orthorhombic Rh4Ti2SiGe in Cmmm; SevenNet-0 (machine-learned potential) (remark: doubtful: the cell and its end members may not have kept one structure); E_mix (ref. TiRh2Si and TiRh2Ge, both I4/mmm) 1.498 meV/atom